DFT results

Cd3HgS2Se2 in R3m, (11-20) surface, 8.4 Å film by DFT-PBEsol → surface formation energy 0.31 J/m2